DFT results

[DFT (r2SCAN)] RaMgBiH [P3m1]: calculated energy gap = 1.87 eV
[DFT (PBEsol)] Fe4CoNi3 [P4mm]: unit-cell parameter a = 2.437 Å, lattice parameter c = 14.50 Å, mass density = 8.840 g/cm3, average nearest-neighbour interatomic distance = 2.437 Å, minimum first-shell coordination distance d_min of Co = 2.437 Å, maximum distance from Co to its first-shell neighbors = 2.508 Å
[DFT (r2SCAN)] IrCoCu2Al6 [P3m1]: electronic DOS in a window of about ±0.4 eV centered on the Fermi energy = 0.262 states/eV per atom
[DFT (r2SCAN)] BaSr3Cd4Bi4S2 [Amm2], at 3 GPa: unit-cell parameter a = 7.064 Å, lattice constant b = 7.067 Å, lattice parameter c = 16.92 Å, mass density = 6.879 g/cm3, average nearest-neighbour interatomic distance = 2.835 Å, minimum first-shell coordination distance d_min of Sr = 2.804 Å